When V_O–H complex near the a-ZrO2/a-SiO2 interface (a-ZrO2 side of interface 1, d = 0.3 Å) is calculated with DFT (r2SCAN) (remark: one site in one model; the glass itself may hold the carrier; includes a wider rearrangement of the stack; its depth differs with its charge; the same calculation in HSE06 missed its lab check), the E_t − E_v (+1/-1), a-ZrO2 is 3.25 eV.
We ran hybrid DFT (HSE06) on H interstitial near the amorphous ZrO2/amorphous Al2O3 interface (amorphous ZrO2 layer, 1.9 Å away from interface 2, bonded to 1 oxygen when the charge is +1 and to 2 zirconium when it is -1) (remark: one site in one model; a metastable level; the glass itself may hold the carrier; the H stays a proton, with its electrons on the stack's own atoms; this method missed its lab check) and found that its E_t − E_v (+1/0), a-ZrO2 is 4.37 eV, its depth of the (+1/0) defect level below the conduction band edge of amorphous ZrO2 is 0.70 eV, its E_t − E_v (+1/0), a-Al2O3 is 3.98 eV and its depth of the (+1/0) defect level below the conduction band edge of amorphous Al2O3 is 1.46 eV.